| formula | space group | method | result |
|---|---|---|---|
| CsK₂Sn₂Br₇ | Imm2, No. 44 | HSE06 | calculated E_g^dir 2.29 eV; calculated energy gap including spin-orbit interaction 2.17 eV; calculated lowest direct bandgap including spin-orbit interaction 2.17 eV |
| Sr₃BN₃ | P4/mmm, No. 123 | r2SCAN | B_0 72 GPa |